Simulation summary

orthorhombic CuCeCsS$_3$ in Cmcm, orthorhombic, Rb substituting for Cs, x_Rb = 25% by PBE0 (remark: doubtful: differences from other cells or methods may come from unequal k-meshes, smearings or other settings) → theoretical widest gap near the Fermi level 2.637 eV, theoretical gap between filled and empty levels 2.637 eV